| compound | space group | system | theory | energy of formation [eV per atom] |
|---|---|---|---|---|
| Tl2Au2HfSe4 | P4_2/nnm, tetragonal | - | r2SCAN+rVV10 | -0.60 |
| Rb2CuAgC4 | P-3m1, trigonal | - | hybrid DFT (HSE06) | 0.35 |
| Ca2Ni3F12 | R3, rhombohedral | - | r2SCAN+U | -2.73 |
| K2AgCuCl6 | P21/c | - | r2SCAN+rVV10 | -1.37 |
| Ca2BC2N2(CN) | R3m, rhombohedral | - | r2SCAN+rVV10 | -0.30 |
| Ba5Sb3 | P4/mmm, tetragonal | no spin | DFT (r2SCAN) | -1.13 |
| RbAgFeF6 | Pmmm, orthorhombic | - | r2SCAN+U | -2.30 |
| ordered Sr0.25Ca0.75S | Cmmm, orthorhombic | - | HSEsol | -2.36 |
| half-Heusler LuNiBi | - | - | DFT (r2SCAN) | -0.69 |
| Mn3GaH | P4mm, tetragonal | - | DFT (PBE) | -0.08 |
| Cs2MgSn | Cmcm | - | DFT (r2SCAN) | -0.22 |
| NaNbB3H | Cmcm | - | DFT (r2SCAN) | -0.47 |
| Sc2MnH6 | Fm-3m, cubic | - | DFT (r2SCAN) | -0.53 |
| Co6H | R-3m, rhombohedral | - | DFT (r2SCAN) | 0.04 |
| BaSrPdH4 | Pnma, orthorhombic | - | DFT (r2SCAN) | -0.63 |
| EuPd2Au | P4/mmm, tetragonal | - | DFT (r2SCAN) | -0.64 |